Calculated properties

## AgO6Sr5 (space group C2/m), neutral Sr_{i} center, 36-atom simulation cell, with respect to the elemental phases
GGA-PBEsol results
remark: doubtful: a label or description may not fit the structure that was computed
ΔE_f: -2.88 eV

## Ba5Bi3O (space group Fmmm), neutral Ba vacancy (12-fold site), 36-atom cell, from the pure elements
GGA-PBEsol results
ΔE_f: 2.70 eV

## LiTcF6 (space group Fm-3m), neutral Li-on-Tc antisite, 32-atom cell, from the pure elements
PET-MAD-S 1.6 (machine-learned potential) results
ΔE_f: 8.57 eV

## Sc6Ge2PTe3 (space group C2/m), neutral Te vacancy (site 1 of 2), 36-atom cell, from the pure elements
HSE results
remark: doubtful: it includes the strain energy of another functional's geometry
ΔE_f: 3.82 eV

## Cd3ZnSTe3 (space group Amm2), neutral Te-on-S antisite, 32-atom cell, from the pure elements
r2SCAN+rVV10 results
ΔE_f: 0.17 eV

## AlCaGa3 (space group I4mm), neutral Ga_{Al} center, 25-atom simulation cell, with respect to the elemental phases
r²SCAN results
ΔE_f: -0.23 eV

## Mg2Pb5S4Se3 (space group R3m), neutral S vacancy (site 3 of 4), 42-atom cell, from the pure elements
PET-OMAD-S (machine-learned potential) results
ΔE_f: 2.01 eV

## Au3In4Sn2 (space group I-4m2), neutral C_{i} center, 45-atom simulation cell, with respect to the elemental phases
SCAN+rVV10 results
remark: doubtful: it includes the strain energy of another functional's geometry
ΔE_f: 3.83 eV

## HfSe6TaTi (space group P3m1), neutral H_{i} center, 36-atom simulation cell, with respect to the elemental phases
rev-vdW-DF2 results
remark: doubtful: it includes the strain energy of another functional's geometry
ΔE_f: 0.81 eV

## Mo3Se2Te6Ti (space group P3m1), neutral V_{Mo} center (site 3 of 3), 36-atom simulation cell, with respect to the elemental phases
rev-vdW-DF2 results
ΔE_f: 3.19 eV

## AgAu2Mg2Sc2Zn (space group P-4m2), neutral V_{Au} center (site 2 of 2), 32-atom simulation cell, with respect to the elemental phases
r2SCAN+SOC results
remark: doubtful: it includes the strain energy of another functional's geometry
ΔE_f: 2.44 eV

## Cd3Zn2S3Se2 (space group Imm2), neutral Cd vacancy (next to 2 S and 2 Se), 30-atom cell, from the pure elements
SG4 results
remark: doubtful: it includes the strain energy of another functional's geometry
ΔE_f: 2.98 eV

## Al2InN6Sc3 (space group Pmmm), neutral N_{i} center, 48-atom simulation cell, with respect to the elemental phases
GGA-PBEsol results
ΔE_f: 2.37 eV

## CsRbMg2Sb2 (space group P4mm), neutral Mg vacancy, 24-atom cell, from the pure elements
SevenNet-0+D3(BJ) (machine-learned potential) results
ΔE_f: 1.52 eV

## AgAl3Ga4 (space group P-1), neutral V_{Al} center (10-fold site), 32-atom simulation cell, with respect to the elemental phases
SevenNet-0 (machine-learned potential) results
remark: doubtful: the cells may differ in a second way, such as a distortion that only some of them made, so their differences needn't come from the stated change
ΔE_f: 0.01 eV

## Al4C6Hf2Zr (space group R-3m), neutral H_{i} center, 52-atom simulation cell, with respect to the elemental phases
r2SCAN+SOC results
remark: doubtful: it includes the strain energy of another functional's geometry
ΔE_f: -0.12 eV